Calculated properties

r2SCAN+D3(BJ) predicts that rhombohedral aluminium monoselenide in R3m has a lowest zone-center optical phonon frequency (negative if imaginary) of 66.39 cm-1, a directionally averaged lattice thermal conductivity κ_L at room temperature of 25.68 W m-1 K-1, a lattice thermal conductivity κ_⊥ (normal to c) at room temperature of 37.55 W m-1 K-1, a c-axis κ_lat at room temperature of 1.935 W m-1 K-1 and an orientation-averaged phonon thermal conductivity at room temperature for isotopically pure material of 29.43 W m-1 K-1.
DFT-PBEsol gives tetragonal Ti3Zn2Si in P4/mmm a lowest zone-center optical phonon frequency (negative if imaginary) of 108.4 cm-1.
DFT-PBEsol gives rhombohedral Sr3CuAg2As3 in R32 (at 6 gigapascals) a lowest zone-center optical phonon frequency (negative if imaginary) of 70.27 cm-1.
DFT-PBEsol gives Zr6MnIn2 in P-62m a lowest zone-center optical phonon frequency (negative if imaginary) of 61.48 cm-1.
DFT-PBEsol predicts that trigonal InAlSb2 in P3m1 (-1.5% isotropic strain within the (0001) plane) has a lowest zone-center optical phonon frequency (negative if imaginary) of 34.29 cm-1, a directionally averaged lattice thermal conductivity κ_L at room temperature of 10.55 W m-1 K-1, a lattice thermal conductivity κ_⊥ (normal to c) at room temperature of 11.17 W m-1 K-1, a c-axis κ_lat at room temperature of 9.325 W m-1 K-1 and an orientation-averaged phonon thermal conductivity at room temperature for isotopically pure material of 10.62 W m-1 K-1.
hybrid DFT (HSE06) predicts that Sr2Co2GaGe in P4mm (on the lattice of Sr2Ir2GaGe) (remark: doubtful: the cells may be in different spin or electronic states, so their differences needn't come from the stated change) has a lowest zone-center optical phonon frequency (negative if imaginary) of -192.3 cm-1.
hybrid DFT (HSE06) gives YAlOSe2 in P4/nmm a lowest zone-center optical phonon frequency (negative if imaginary) of -147.2 cm-1.
rVV10 predicts that monoclinic Ti2SSe3 in Pm (+3% uniaxial deformation along [100]) has a lowest zone-center optical phonon frequency (negative if imaginary) of -86.24 cm-1.